Compound, Space group, System, Theory, Remark, Result
AgTi2MnF10, Fddd, -, PBE+U, -, volume 15.3 Å³ per atom
CrMnB8, C2/m, -, DFT-PBEsol, -, formation energy -0.33 eV per atom
CaBi2Pb, P4/mmm, -0.5% uniaxial strain parallel to [100], WC, -, theoretical band gap 0.00 eV
RuAl2, I4/mmm, -, DFT-PBEsol, without LO-TO splitting, highest zone-center phonon frequency 451 cm⁻¹